Simulation summary

Task: estimate the r²SCAN result for ZrNbW6 (P4/mmm).
Answer: reflectance (450 nm) 54 %, reflectance (550 nm) 53 %, reflectance (633 nm) 59 % and reflectance (650 nm) 60 %

Task: estimate the r²SCAN+U shifted to the HSE06 gap result for CsBaTiF6 (Imma).
Answer: onset of direct absorption at 1 per μm 7.66 eV, computed onset above band gap 4.48 eV, onset of direct absorption at 10 per μm 8.00 eV, direct absorption at 589 nm 0.00 per μm and efficiency of an ideal solar cell 0.5 μm thick by direct absorption 0.2 %

Q: What does r²SCAN give for V2GeC (P63/mmc)?
A: The quadrupole coupling size (Ge) is 81.3 MHz, the highest NQR line (Ge) is 13.6 MHz, the field gradient Vzz (C) is 0.06 ×10²¹ V/m² and the field gradient's asymmetry (C) is 0.00.

Q: What does r²SCAN give for Ca2Co2AlC (Immm)?
A: The field gradient Vzz (Ca) is 2.54 ×10²¹ V/m², the field gradient's asymmetry (Ca) is 0.65, the quadrupole coupling size (Ca) is 2.51 MHz, the highest NQR line (Ca) is 0.513 MHz, the field gradient Vzz (Co) is 4.05 ×10²¹ V/m² and the field gradient's asymmetry (Co) is 0.95.

Task: estimate the r²SCAN result for Ba2Mg3Ag2 (C2/m).
Answer: elastic constant (C44) 25.3 GPa, elastic constant (C55) 12.3 GPa, elastic constant (C66) 15.3 GPa, elastic constant (C15) 0.4 GPa, elastic constant (C25) -0.4 GPa and elastic constant (C35) 0.9 GPa

Task: estimate the r²SCAN + spin-orbit coupling result for C8N2F4 (P212121).
Answer: valence spin splitting 0.00 meV and conduction spin splitting 0.00 meV

Q: What does r²SCAN+U give for CrPO4·H2O (C2/c)?
A: The electron effective mass is 4.40 m_e.

Task: estimate the r²SCAN+rVV10 result for Rb2LiPbCl5 (Cmc21).
Answer: energy above hull 22 meV/atom, cohesive energy 3.41 eV/atom, density 3.59 g/cm³ and formation energy with spin-orbit coupling -1.937 eV/atom